Compound & Symmetry & System & expt. & Theory & Remark & Result \\
\hline
NbSSe & P3m1 & - & - & HSE06+D3(BJ) & - & density of electronic states g(E) within roughly 0.2 eV on either side of the Fermi level 0.571 states/eV per atom \\
cubic Ni$_2$CuSn & Fm$\bar{3}$m, No. 225 & +0.75% uniaxial strain along [001] & - & DFT-PBEsol & - & density of electronic states g(E) within roughly 0.2 eV on either side of the Fermi level 0.537 states/eV per atom; mean Fermi speed 6.232 10⁵ m/s; E$_{strained}$ − E$_{unstrained}$ 0.027 meV per atom; uniaxial stress (tension positive) 0.036 GPa \\
tetragonal MgTiZn & P4/nmm, No. 129 & on the lattice of MgHfZn & - & DFT (LDA) & - & density of electronic states g(E) within roughly 0.2 eV on either side of the Fermi level 0.796 states/eV per atom \\
NbCu3 & Fm-3m & - & - & DFT-r2SCAN & - & density of electronic states g(E) within roughly 0.2 eV on either side of the Fermi level 0.356 states/eV per atom; mean Fermi speed 4.218 10⁵ m/s \\
orthorhombic TiMoAs$_2$ & Pmc2$_1$, No. 26 & -1% uniaxial strain along [001] & - & SOGGA & - & density of electronic states g(E) within roughly 0.2 eV on either side of the Fermi level 0.400 states/eV per atom; E$_{strained}$ − E$_{unstrained}$ 1.021 meV per atom; uniaxial stress (tension positive) -1.922 GPa \\
tetragonal Nb$_2$Co$_2$In & P4/mbm, No. 127 & +1.5% uniaxial strain along [100] & - & GAM & - & density of electronic states g(E) within roughly 0.2 eV on either side of the Fermi level 0.805 states/eV per atom; E$_{strained}$ − E$_{unstrained}$ 1.872 meV per atom; uniaxial stress (tension positive) 2.838 GPa \\
rhombohedral In$_2$Ga$_3$N$_4$Sb & R3m, No. 160 & - & - & mBEEF & - & density of electronic states g(E) within roughly 0.2 eV on either side of the Fermi level 0.110 states/eV per atom \\
tetragonal GaCu$_2$Ag & P4/mmm, No. 123 & - & - & DFT-r2SCAN & - & density of electronic states g(E) within roughly 0.2 eV on either side of the Fermi level 0.260 states/eV per atom; mean Fermi speed 11.02 10⁵ m/s; stiffness matrix element C11 193.7 GPa; stiffness matrix element C12 58.33 GPa; stiffness matrix element C13 129.5 GPa; stiffness matrix element C33 126.3 GPa \\
HgInPb & C2/m & - & - & TM & - & density of electronic states g(E) within roughly 0.2 eV on either side of the Fermi level 0.453 states/eV per atom \\
orthorhombic Pt$_5$Cu & Amm2, No. 38 & - & - & DFT-r2SCAN & - & density of electronic states g(E) within roughly 0.2 eV on either side of the Fermi level 1.473 states/eV per atom; relative total energy (Cmmm phase taken as zero) 87.99 meV per atom \\
Mn3B4 & Immm & -2.4% biaxial strain in the (100) plane & unstrained Mn3B4 (Immm): ordered moment = 0.44 μB (powder, for Mn, Mn at 4(g) site, neutron diffraction) & DFT-PBEsol & - & density of electronic states g(E) within roughly 0.2 eV on either side of the Fermi level 0.622 states/eV per atom; spin polarization near E$_F$ 5.33 %; maximum spin magnetic moment on a single atom 1.466 μ_B; E$_{strained}$ − E$_{unstrained}$ 16.39 meV per atom; mean in-plane normal stress in the tension-positive convention -13.50 GPa \\
rhombohedral ordered Mg$_{0.4}$Hg$_{0.4}$Zn$_{0.2}$Te & R3m, No. 160 & - & - & DFT-r2SCAN & - & density of electronic states g(E) within roughly 0.2 eV on either side of the Fermi level 0.417 states/eV per atom \\
FeCo4Ga3 & R-3m & - & - & DFT-r2SCAN & - & density of electronic states g(E) within roughly 0.2 eV on either side of the Fermi level 0.453 states/eV per atom; spin polarization near E$_F$ 8.68 %; maximum spin magnetic moment on a single atom 2.954 μ_B \\
Cu3Au-type Ni$_3$Sn & - & +0.5% biaxial strain in the (001) plane & - & OFR2 & doubtful: the average over energy may be far from the value at the Fermi level itself, and can even change the other way & density of electronic states g(E) within roughly 0.2 eV on either side of the Fermi level 0.688 states/eV per atom \\
tetragonal SnC & P$\bar{4}$m2, No. 115 & - & - & HSEsol & - & density of electronic states g(E) within roughly 0.2 eV on either side of the Fermi level 0.252 states/eV per atom \\
tetragonal Nb$_3$Au$_2$ & I4/mmm, No. 139 & -3% uniaxial strain along [001] & - & vdW-DF2 & - & density of electronic states g(E) within roughly 0.2 eV on either side of the Fermi level 0.661 states/eV per atom \\
tetragonal Y$_2$ZnSi & P4/mmm, No. 123 & on the lattice of La2ZnSi & - & DFT-PBEsol & doubtful & density of electronic states g(E) within roughly 0.2 eV on either side of the Fermi level 0.571 states/eV per atom \\
hexagonal Co$_4$Cu$_3$Pd & P$\bar{6}$m2, No. 187 & - & - & rSCAN & - & density of electronic states g(E) within roughly 0.2 eV on either side of the Fermi level 0.724 states/eV per atom; spin polarization near E$_F$ -61.76 %; maximum spin magnetic moment on a single atom 1.908 μ_B \\
rock salt PuSb & - & - & ordered moment = 0.63 μB (for Pu) & DFT-r2SCAN & - & density of electronic states g(E) within roughly 0.2 eV on either side of the Fermi level 2.570 states/eV per atom; mean Fermi speed 1.070 10⁵ m/s; spin polarization near E$_F$ 96.43 %; maximum spin magnetic moment on a single atom 4.981 μ_B \\
tetragonal Ta$_3$Al$_4$ & I4/mmm, No. 139 & - & - & SCAN & - & density of electronic states g(E) within roughly 0.2 eV on either side of the Fermi level 0.660 states/eV per atom \\
trigonal MgLaNi$_2$Ga$_2$ & P$\bar{3}$m1, No. 164 & +2.4% biaxial strain in the (0001) plane, other dimensions held & - & DFT-HSE06 & - & density of electronic states g(E) within roughly 0.2 eV on either side of the Fermi level 0.433 states/eV per atom \\
MAX-phase V$_2$GaC & - & +2.4% biaxial strain in the (10-10) plane & - & DFT-PBEsol & - & density of electronic states g(E) within roughly 0.2 eV on either side of the Fermi level 0.595 states/eV per atom; E$_{strained}$ − E$_{unstrained}$ 16.28 meV per atom; mean in-plane normal stress in the tension-positive convention 9.000 GPa \\
tetragonal Ti$_2$AuNiCu$_2$In$_2$ & P$\bar{4}$m2, No. 115 & - & - & DFT-HSE06 & - & density of electronic states g(E) within roughly 0.2 eV on either side of the Fermi level 0.238 states/eV per atom \\
hexagonal Mg$_3$Y$_3$AgCuZn & P$\bar{6}$, No. 174 & - & - & AM05 & - & density of electronic states g(E) within roughly 0.2 eV on either side of the Fermi level 0.885 states/eV per atom \\
CaV2O6 & P4/mmm & - & - & DFT (LDA) & - & density of electronic states g(E) within roughly 0.2 eV on either side of the Fermi level 0.143 states/eV per atom \\
tetragonal PtPd$_6$Au & P4/mmm, No. 123 & - & - & DFT-r2SCAN & - & density of electronic states g(E) within roughly 0.2 eV on either side of the Fermi level 1.794 states/eV per atom \\
trigonal CoAu$_3$Sn$_4$ & P$\bar{3}$m1, No. 164 & - & - & DFT-PBEsol & - & density of electronic states g(E) within roughly 0.2 eV on either side of the Fermi level 0.429 states/eV per atom; isotropic shear modulus μ (Hill approximation) 32.96 GPa; E$_{VRH}$ 89.43 GPa; stiffness matrix element C11 134.7 GPa; stiffness matrix element C12 91.10 GPa; stiffness matrix element C13 79.40 GPa \\
trigonal Ru$_6$PtNi$_2$ & P$\bar{3}$m1, No. 164 & on the lattice of Fe6PtNi2 & - & DFT-r2SCAN & - & density of electronic states g(E) within roughly 0.2 eV on either side of the Fermi level 1.068 states/eV per atom \\
monoclinic Ca$_3$Cd$_2$Ge$_4$ & C2/m, No. 12 & - & - & MS-B86bl & - & density of electronic states g(E) within roughly 0.2 eV on either side of the Fermi level 0.198 states/eV per atom \\
trigonal RuNb$_3$C$_2$N$_2$ & P3m1, No. 156 & - & - & DFT-HSE06 & - & density of electronic states g(E) within roughly 0.2 eV on either side of the Fermi level 0.308 states/eV per atom \\
HfTaS2Se2 & C2/m & -1.5% (100) biaxial strain & - & DFT (LDA) & - & density of electronic states g(E) within roughly 0.2 eV on either side of the Fermi level 0.344 states/eV per atom \\
tetragonal Cu$_4$NiAl$_5$ & P4/mmm, No. 123 & - & - & DFT-HSE06 & - & density of electronic states g(E) within roughly 0.2 eV on either side of the Fermi level 0.192 states/eV per atom \\